Calculated properties

| crystal | system | theory | remark | log10 of the uptake rate on W(110) over that on Si3N4 (150 °C) | log10 of the uptake rate on W(110) over that on Si3N4 (250 °C) | log10 of the uptake rate on W(110) over that on Si3N4 (350 °C) |
|---|---|---|---|---|---|---|
| bare W(110) versus amorphous Si3N4 with surface densities of 4.3 nm⁻² NH2 and 4.3 nm⁻² NH | initial uptake of bis(cyclopentadienyl)dihydridomolybdenum after the inhibitor aniline (100 Pa; a layer with a one-molecule gap in each cell wherever it stays), precursor pressure of 10 Pa | transition-state theory on optB88-vdW//r2SCAN+rVV10 (no better than guessing on published processes) | r2SCAN+rVV10 missed its lab check on sticking probabilities; first steps on ideal surfaces, not a film's selectivity; one patch of a glass that a learned potential made; the slab has a lower form; this approach missed its lab check on selectivity; uptake on W(110) may be too high | 18.5 | 16.1 | 14.3 |